Computed values

1. intermetallic Ta4Nb4Mo(110) slab in I4/mmm, #139, 13.8 Å thick layer: DFT-PBEsol workfunction 4.70 eV
2. intermetallic PdNi2Sn4 in C2/m, #12: DFT (LDA) calculated E_g 0.00 eV